With r2SCAN+rVV10, we obtain for Cu2MnTe3 [P2_1/m, monoclinic] a largest atomic moment of 3.88 μB, a magnetisation of 0.29 T, a size of the spin polarisation at Fermi level of 52 % and a lead of parallel spins over the best other order of 21 meV per magnetic atom.
With r2SCAN0, we obtain for Ba24Sr11GaO36 [Pm, monoclinic] (remark: the magnetic order is undecided) a largest atomic moment of 0.09 μB and a magnetisation of 0.01 T.
With r2SCAN+rVV10, we obtain for GaCrTeO6 [P42nm] a largest atomic moment of 2.39 μB, a magnetisation of 0.00 T and a lead of parallel spins over the best other order of -4 meV per magnetic atom.
With r2SCAN+rVV10, we obtain for PrCoB [P4/nmm, tetragonal] (remark: 4f moments left out; the magnetic order is undecided) a largest atomic moment of 0.06 μB, a magnetisation of 0.07 T and a size of the spin polarisation at Fermi level of 5 %.
Calculations on LaCo4B [P6/mmm, hexagonal] with PBEsol yield a largest atomic moment of 1.59 μB, a magnetisation of 0.51 T, a size of the spin polarisation at Fermi level of 65 % and a lead of parallel spins over the best other order of 21 meV per magnetic atom. As measured, LaCo4B (P6/mmm) has a saturation moment per atom of 0.533 μB (CeCo4B type).
Calculations on Y5Ga3 [P63/mcm] with r2SCAN+rVV10 yield a largest atomic moment of 0.08 μB, a magnetisation of 0.05 T and a size of the spin polarisation at Fermi level of 2 %.
Calculations on MnMo3Sb4O4F36 [P1] with r2SCAN+rVV10 (remark: the magnetic order is undecided) yield a largest atomic moment of 0.95 μB, a magnetisation of 0.02 T and a lead of parallel spins over the best other order of 0.0 meV per magnetic atom.
Calculations on FePd8 [I4/mmm, tetragonal] with r²SCAN yield a largest atomic moment of 3.60 μB, a magnetisation of 0.56 T, a size of the spin polarisation at Fermi level of 65 % and a lead of parallel spins over the best other order of 110 meV per magnetic atom.
With r²SCAN, we obtain for Mg2V4O9 [C2/c, monoclinic] a largest atomic moment of 1.19 μB, a magnetisation of 0.47 T, a size of the spin polarisation at Fermi level of 100 % and a lead of parallel spins over the best other order of 19 meV per magnetic atom.
With r²SCAN, we obtain for Ag16Hg7PdGe8O32 [P1, triclinic] a largest atomic moment of 0.06 μB, a magnetisation of 0.00 T and a lead of parallel spins over the best other order of 3 meV per magnetic atom.
With r²SCAN, we obtain for EuPd2Si2 [I4/mmm] a largest atomic moment of 6.71 μB, a magnetisation of 0.00 T, a size of the spin polarisation at Fermi level of 0.00 % and a lead of parallel spins over the best other order of -20 meV per magnetic atom.
Calculations on MgFeCrO4 [Imma, orthorhombic] with r2SCAN+U yield a largest atomic moment of 4.01 μB, a magnetisation of 0.31 T and a lead of parallel spins over the best other order of -38 meV per magnetic atom.
Calculations on CsNiAsO4 [R-3, rhombohedral] with HSE06 yield a largest atomic moment of 1.73 μB, a magnetisation of 0.00 T and a lead of parallel spins over the best other order of -4 meV per magnetic atom.
With r²SCAN, we obtain for Fe5Ni [Cmmm, orthorhombic] a largest atomic moment of 3.03 μB, a magnetisation of 2.45 T, a size of the spin polarisation at Fermi level of 49 % and a lead of parallel spins over the best other order of 147 meV per magnetic atom.
With HSE06, we obtain for LiFeSnO4 [Imma, orthorhombic] a largest atomic moment of 4.06 μB, a magnetisation of 0.00 T and a lead of parallel spins over the best other order of -5 meV per magnetic atom.
Calculations on Cr4RhSn3(PO4)8 [Cm, monoclinic] with r2SCAN+U (remark: the magnetic order is undecided) yield a largest atomic moment of 2.99 μB, a magnetisation of 0.27 T, a size of the spin polarisation at Fermi level of 100 % and a lead of parallel spins over the best other order of -1 meV per magnetic atom.
With r²SCAN, we obtain for Ni5Ir6 [P-1, triclinic] (remark: the magnetic order is undecided) a largest atomic moment of 0.60 μB, a magnetisation of 0.23 T, a size of the spin polarisation at Fermi level of 14 % and a lead of parallel spins over the best other order of 2 meV per magnetic atom.
Calculations on Cs3Ag2F6 [C2/c, monoclinic] with HSE06+D3 (remark: the magnetic order is undecided) yield a largest atomic moment of 0.60 μB, a magnetisation of 0.05 T and a lead of parallel spins over the best other order of 0.0 meV per magnetic atom.
With r²SCAN, we obtain for Gd2In [P63/mmc] (remark: the magnetic order is undecided) a largest atomic moment of 7.53 μB, a magnetisation of 2.06 T, a size of the spin polarisation at Fermi level of 39 % and a lead of parallel spins over the best other order of 5 meV per magnetic atom.
Calculations on Mn2RhTe6 [C2/m] with r2SCAN+rVV10 yield a largest atomic moment of 3.58 μB, a magnetisation of 0.30 T, a size of the spin polarisation at Fermi level of 34 % and a lead of parallel spins over the best other order of 7 meV per magnetic atom.
Calculations on Ag2MnGeTe4 [I-42m, tetragonal] with r²SCAN yield a largest atomic moment of 4.39 μB, a magnetisation of 0.00 T and a lead of parallel spins over the best other order of -13 meV per magnetic atom.
Calculations on Nb48FeSi15 [P1, triclinic] with r²SCAN (remark: the magnetic order is undecided) yield a largest atomic moment of 1.94 μB, a magnetisation of 0.00 T, a size of the spin polarisation at Fermi level of 0.00 % and a lead of parallel spins over the best other order of -2 meV per magnetic atom.
With HSE06, we obtain for Zr8Ge7MoO32 [I-4, tetragonal] (remark: the magnetic order is undecided) a largest atomic moment of 0.98 μB and a magnetisation of 0.05 T.
Calculations on ordered Ba0.25Sr0.75 [Pm-3m, cubic] with r²SCAN (remark: the magnetic order is undecided) yield a largest atomic moment of 0.06 μB, a magnetisation of 0.04 T and a size of the spin polarisation at Fermi level of 5 %.
With r²SCAN, we obtain for MnPd5S [P4/mmm, tetragonal] a largest atomic moment of 4.31 μB, a magnetisation of 0.00 T, a size of the spin polarisation at Fermi level of 0.00 % and a lead of parallel spins over the best other order of -7 meV per magnetic atom.
With r²SCAN, we obtain for Fe11Ru5 [P4/mmm, tetragonal] a largest atomic moment of 3.01 μB, a magnetisation of 2.02 T, a size of the spin polarisation at Fermi level of 38 % and a lead of parallel spins over the best other order of 47 meV per magnetic atom.
Calculations on V(SO4)2 [P1] with r2SCAN+U (remark: the magnetic order is undecided) yield a largest atomic moment of 0.85 μB, a magnetisation of 0.08 T and a lead of parallel spins over the best other order of 1 meV per magnetic atom.
With r²SCAN, we obtain for V5Cr [Cmmm] a largest atomic moment of 1.15 μB, a magnetisation of 0.18 T, a size of the spin polarisation at Fermi level of 3 % and a lead of parallel spins over the best other order of -14 meV per magnetic atom.
Calculations on Pr7Nb8VO32 [C2] with r²SCAN (remark: 4f moments left out; the magnetic order is undecided) yield a largest atomic moment of 1.55 μB and a magnetisation of 0.04 T.
With r²SCAN, we obtain for Sc2HfN2 [R-3m, rhombohedral] a largest atomic moment of 0.15 μB, a magnetisation of 0.00 T, a size of the spin polarisation at Fermi level of 0.00 % and a lead of parallel spins over the best other order of -25 meV per magnetic atom.
With r²SCAN, we obtain for Gd3ScO6 [Ia-3, cubic] a largest atomic moment of 6.85 μB, a magnetisation of 0.00 T and a lead of parallel spins over the best other order of -5.2 meV per magnetic atom.
Calculations on FeVTe3 [P21/m] with r2SCAN+rVV10 yield a largest atomic moment of 3.04 μB, a magnetisation of 0.00 T and a size of the spin polarisation at Fermi level of 0.00 %.